DFT results

## PrPdSb in P63/mmc, (0001) surface
r²SCAN results
surface formation energy: 1.18 J/m^2

## CuPN2 in I-42d, (102) surface
r²SCAN+rVV10 results
surface formation energy: 1.93 J/m^2

## Mg2Ni3Pt in Cmcm, (111) surface
r²SCAN results
surface formation energy: 1.72 J/m^2

## SrSiC3 in P6/mmm, (0001) surface
r²SCAN results
surface formation energy: 0.41 J/m^2

## CuMg5Sn11TaO30 in Cm, (130) surface
r²SCAN results
surface formation energy: 0.89 J/m^2

## Ba2MgGe2O7 in P-421m, (211) surface
r²SCAN+rVV10 results
surface formation energy: 1.17 J/m^2

## Rh2HfSn in P63/mmc, (10-13) surface
r²SCAN results
surface formation energy: 1.60 J/m^2

## Cs3Y6Sb2AsTe6 in P-31m, (0001) surface
r²SCAN+rVV10 results
remark: may be polar
surface formation energy: 0.86 J/m^2